Calculated properties

Al2SiO5 in #58, Bi-for-Al substitution (6-fold site), substituted fraction x = 1/8 by hybrid DFT (HSE06) (remark: doubtful: the result may have an error that comes from the set-up or the analysis) → average bond length at the dopant site (6 nearest neighbors) 2.356 Å